| compound | symmetry | case | functional | density of states within about 0.4 eV of the Fermi level [states/eV per atom] |
|---|---|---|---|---|
| NiAg2Cu4 | I4mm, No. 107 | neutral Cu antisite on the Ni site (Cu_Ni), 35 atoms per supercell | HISS | 0.223 |